First-principles data

With rev-vdW-DF2//r2SCAN+rVV10, we obtain for the reaction Cu(py)2* + Cl* → Cu vacancy + CuCl(py)2(g) (py = pyridine) at a top Cu atom (originally bonded to 3 Cl) on CuCl(110) surface (1.60 nm² cell) (remark: not checked against measurements; the whole slab distorted, so it may not be the real surface) an etch product desorption energy of 2.03 eV.
With rev-vdW-DF2//r2SCAN+rVV10, we obtain for the reaction In(dmae)3* → In vacancy + In(dmae)3(g) (dmae = 2-dimethylaminoethoxide) at a top In atom (originally bonded to 3 O and 3 F) on fluorinated bixbyite In₂O₃(111) with 3.4 F/nm² (1.78 nm² cell) (remark: not checked against measurements; a state may be metastable; crowded by its periodic images) an etch product desorption energy of 5.35 eV.
Calculations on the reaction AlCl3(CH3CN)* + 3 H* (on O) → Al vacancy holding 3 H + AlCl3(CH3CN)(g) at a top Al atom (originally bonded to 3 O) on adsorbate-free α-Al₂O₃(0001) (1.37 nm² cell) with r2SCAN+rVV10 (remark: not checked against measurements; a state may be metastable) yield an etch product desorption energy of 2.90 eV.
Calculations on the reaction Cu(CNCH3)2* + 2 Cl* → Cu vacancy + CuCl2(CNCH3)2(g) at a top Cu atom (originally bonded to 4 Cl) on CuCl₂(001) surface (1.67 nm² cell) with HSE06-D3(BJ)//r2SCAN+rVV10 (remark: not checked against measurements; a lower magnetic state may exist; a state may be metastable; another spin state is close in energy; its electronic state is in doubt) yield an etch product desorption energy of 2.49 eV.
With RPBE//r2SCAN+rVV10, we obtain for the reaction Hf(NH3)2* + 4 F* → Hf vacancy + HfF4(NH3)2(g) at a top Hf atom (originally bonded to 6 F; already out on the surface, 6.3 Å from its lattice site) on surface-fluorinated monoclinic HfO₂(1̄11) (F coverage: 18.3 atoms/nm²) (in a rebuilt form of the surface, 1.31 nm² cell) (remark: not checked against measurements; the surface has many rebuilt forms, and lower ones may exist; the surface is metastable, as it has a lower form) an etch product desorption energy of 0.86 eV.
With HSE06-D3(BJ)//r2SCAN+rVV10, we obtain for the reaction ZrH3* + F* → ZrH3F(g) at the added Zr atom (originally bonded to 6 F) on β-ZrF₄(100) with one added ZrF₄ unit (1.54 nm² cell) (remark: not checked against measurements) an etch product desorption energy of 2.65 eV.
With rev-vdW-DF2//r2SCAN+rVV10, we obtain for the reaction Ga(OH)2* + F* → Ga vacancy + GaF(OH)2(g) at a top Ga atom (originally bonded to 5 F) on GaF3(01-12) at its fivefold site (2.01 nm² cell) (remark: not checked against measurements) an etch product desorption energy of 4.47 eV.
With RPBE//r2SCAN+rVV10, we obtain for the reaction SnBr4* → Sn vacancy + SnBr4(g) at a top Sn atom (originally bonded to 6 F) on SnF₄(001) surface (1.65 nm² cell) (remark: not checked against measurements; a state may be metastable) an etch product desorption energy of -0.29 eV.
Calculations on the reaction Ni(NMe2)2* → Ni vacancy + Ni(NMe2)2(g) at a top Ni atom (originally bonded to 5 F) on NiF₂(110) surface (1.20 nm² cell) with HSE06-D3(BJ)//r2SCAN+rVV10 (remark: not checked against measurements; its electronic state is in doubt) yield an etch product desorption energy of 3.07 eV.
Calculations on the reaction Sr(PEt3)* + 2 F* → Sr vacancy + SrF2(PEt3)(g) at a top Sr atom (originally bonded to 7 F) on SrF₂(111) surface (1.29 nm² cell) with rev-vdW-DF2//r2SCAN+rVV10 (remark: not checked against measurements) yield an etch product desorption energy of 6.07 eV.
With RPBE//r2SCAN+rVV10, we obtain for the reaction Pd(N2H4)* + 2 Cl* → Pd vacancy + PdCl2(N2H4)(g) at a top Pd atom (originally bonded to 4 Cl) on α-PdCl₂, (110) surface (1.55 nm² cell) (remark: not checked against measurements) an etch product desorption energy of 1.30 eV.
Calculations on the reaction Co(CH3CN)2* + 2 Cl* → CoCl2(CH3CN)2(g) at the added Co atom (originally bonded to 4 Cl) on CoCl₂(101̄4) with an extra CoCl₂ formula unit (1.49 nm² cell) with RPBE//r2SCAN+rVV10 (remark: not checked against measurements; its electronic state is in doubt) yield an etch product desorption energy of -0.14 eV.
With r2SCAN+rVV10, we obtain for the reaction ZrI2* + 2 F* → Zr vacancy + ZrF2I2(g) at a top Zr atom (originally bonded to 6 F) on (1̄11) face of β-ZrF₄ (1.80 nm² cell) (remark: not checked against measurements) an etch product desorption energy of 2.13 eV.